Calculated properties

1. ScTaO4 (Cmmm): PBEsol mean electronic relative permittivity 5.305, long-wavelength refractive index (mean over directions) 2.303
2. MgGaAlSeS2Te (P1), (001) biaxial strain, ε = +0.8%: SOGGA mean electronic relative permittivity 6.056, long-wavelength refractive index (mean over directions) 2.461
3. PdPbF6 (R-3): N12 mean electronic relative permittivity 3.694, long-wavelength refractive index (mean over directions) 1.922
4. Na2MgSnSe4 (I-4): r2SCAN+D3(BJ)-ATM mean electronic relative permittivity 4.456, long-wavelength refractive index (mean over directions) 2.111, birefringence (extraordinary less ordinary index) 0.022
5. Ta2O5 (Pmmn), +4.5% biaxial strain in the (001) plane, other dimensions held: r2SCAN mean electronic relative permittivity 5.003, long-wavelength refractive index (mean over directions) 2.237 [lab value: unstrained Ta2O5 (phase not stated): electronic permittivity 4.8, refractive index 2.28 (at 400 nm)]
6. Sn3SiO8 (C2): PBEsol mean electronic relative permittivity 2.702, long-wavelength refractive index (mean over directions) 1.644
7. Fr2Ag3I2Br3 (C2/m): GAM mean electronic relative permittivity 3.777, long-wavelength refractive index (mean over directions) 1.943
8. SnPb2S2I2 (C2/m): PBEsol (remark: doubtful) mean electronic relative permittivity 10.77, long-wavelength refractive index (mean over directions) 3.282
9. GaB2P3 (Imm2): PBEsol (remark: doubtful) mean electronic relative permittivity 10.67, long-wavelength refractive index (mean over directions) 3.267
10. YSi2TaO8 (I-4m2): GAM mean electronic relative permittivity 4.082, long-wavelength refractive index (mean over directions) 2.021, birefringence (extraordinary less ordinary index) 0.082
11. BaCaAg4S4 (C2/m): SOGGA (remark: doubtful) mean electronic relative permittivity 8.091, long-wavelength refractive index (mean over directions) 2.844
12. dimagnesium silicate (Cmc21), at a pressure of 10 GPa: r2SCAN+D3(BJ) mean electronic relative permittivity 3.054, long-wavelength refractive index (mean over directions) 1.748 [lab value: Mg2SiO4 (forsterite) at ambient pressure: refractive index 1.67 (at 589 nm, single value for birefringent crystal)]
13. gallium orthoniobate (F-43m): LDA mean electronic relative permittivity 2.459, long-wavelength refractive index (mean over directions) 1.568, birefringence (extraordinary less ordinary index) 0.000
14. LiTlS (P3m1), sheared by +2.25% between the [0001] and [1-100] axes: AM05 mean electronic relative permittivity 6.474, long-wavelength refractive index (mean over directions) 2.544
15. sodium hexafluorostannate(IV) (P-31m): SG4 mean electronic relative permittivity 2.006, long-wavelength refractive index (mean over directions) 1.416, birefringence (extraordinary less ordinary index) 0.004
16. RbBeAs (P-6m2): PBEsol (remark: doubtful) mean electronic relative permittivity 7.135, long-wavelength refractive index (mean over directions) 2.671
17. Sc2InF7 (Cmmm): SG4 mean electronic relative permittivity 2.984, long-wavelength refractive index (mean over directions) 1.727
18. K2Cd2STe2 (C2/m): r2SCAN+D4 mean electronic relative permittivity 5.194, long-wavelength refractive index (mean over directions) 2.279
19. InGa3Al2P2As4 (P1): PBEsol (remark: doubtful) mean electronic relative permittivity 11.44, long-wavelength refractive index (mean over directions) 3.383
20. SrAgSeCl (P4/nmm), with the lattice vectors of SrAgTeCl: PBEsol (remark: doubtful) mean electronic relative permittivity 6.500, long-wavelength refractive index (mean over directions) 2.550
21. Rb4ZnSb2 (R-3m): PBEsol (remark: doubtful) mean electronic relative permittivity 5.261, mean lattice thermal conductivity at 300 K 0.638 W/(m K), lattice thermal conductivity across the c axis at 300 K 0.699 W/(m K), lattice thermal conductivity along the c axis at 300 K 0.516 W/(m K), mean lattice thermal conductivity at 300 K with a single isotope of each element 0.639 W/(m K), long-wavelength refractive index (mean over directions) 2.294
22. KGe2H3O5 (P1): r2SCAN+D3(BJ) mean electronic relative permittivity 2.677, long-wavelength refractive index (mean over directions) 1.636
23. rubidium bisulfide (P21/m): r2SCAN mean electronic relative permittivity 2.647, long-wavelength refractive index (mean over directions) 1.627
24. lithium tetrathioantimonate (P-43m), (001) biaxial strain, ε = +0.5%: PBEsol (remark: doubtful) mean electronic relative permittivity 4.708, long-wavelength refractive index (mean over directions) 2.170